First-principles data

β-Si3N4 (0001) surface with NH2 and NH densities of 6.0 and 6.0 nm⁻², respectively, reaction N-H* + SiMe3(NEt2) → N-SiMe3* + HNEt2 (first ligand exchange), in-plane supercell area 1.50 nm² by r2SCAN+rVV10 (remark: not checked against measurements; the by-product is still bonded) => reaction energy (from the separated reactants to the adsorbed products, before desorption) 1.04 eV
α-cristobalite SiO2(101) with a surface F concentration of 4.9 × 10¹⁴ atoms/cm², etch step (*O)2SiF2 + H2O(g) → (*O)SiF2(OH) + *OH (H2O breaking the Si-O back bond; once the site has reacted with 1 HF), A_cell = 1.63 nm² by r2SCAN+rVV10 => length of the new Si-O bond in the product 1.63 Å, length of the new O-H bond in the product 0.96 Å
gas-phase dissociation Mo(NtBu)(OH) → Mo(OH) + NtBu by ωB97M-V//ωB97X-D3(BJ) (remark: not checked against measurements) => bond dissociation energy at 0 K 4.74 eV
splitting of chemisorbed SiClF3 into adsorbed SiF3 and a chlorine adatom on Si-terminated MoSi2(112) with the tetragonal structure by r2SCAN+rVV10//rev-vdW-DF2 (remark: not checked against measurements) => reaction energy (each species adsorbed separately) -1.26 eV
HF-promoted aqueous hydrolysis of SiCl3-Cl at the Si-Cl bond, 3 extra explicit H2O, [etchant] = 1 M, associative alternative to the lowest pathway found by PBE0-D3(BJ)/SMD//B3LYP-D4 (remark: this method missed its lab check) => Gibbs energy barrier at 25 °C (largest rise from the reactants or any minimum reached first) 61.0 kJ/mol
ZrF4(100) in the β phase, ligand transfer F* + AlCl(CH3)2 → Cl* + AlF(CH3)2, which hands Cl to a top Zr atom (originally bonded to 6 F; already with 1 Cl in place of as many F), 1.54 nm² slab cell by rev-vdW-DF2//r2SCAN+rVV10 (remark: r2SCAN+rVV10 missed its lab check on barriers; a higher saddle may lie on the way; a lower path may exist) => activation barrier (from the adsorbed state) 0.62 eV, transition-state energy (relative to the separated reactants) -0.82 eV, reverse barrier (from the adsorbed products) 0.49 eV, overall barrier (largest rise from any state to a later one, desorption included) 1.89 eV
NiCp2 adsorbed on Si(100)-(2×1), with one OH and one H on each dimer, and every OH on the same side of the row, coverage 0.85 per nm², intact by r2SCAN+rVV10 (remark: at best metastable, as a reacted form is lower in r2SCAN+rVV10) => shortest nonbonded distance from adsorbate C to surface H 2.46 Å, largest change in Ni-C bond length on adsorption -0.012 Å
reaction Ti(N(CH3)2)3(Cp)* → Ti(CH3NCH2)(N(CH3)2)2(Cp)* + H* on Al-terminated γ-TiAl(110) by harmonic transition-state theory on r2SCAN+rVV10//rev-vdW-DF2 (remark: the same calculation in rev-vdW-DF2 missed its lab check on barriers; the slab's lower magnetic state isn't used) => log10 of the forward rate constant in s⁻¹ (200 °C) 2.5, log10 of the forward rate constant in s⁻¹ (300 °C) 4.2, log10 of the forward rate constant in s⁻¹ (400 °C) 5.4, log10 of the backward rate constant in s⁻¹ (300 °C, per site at unit coverages) 2.7, log10 of the reaction probability per collision from the gas (300 °C) -6.8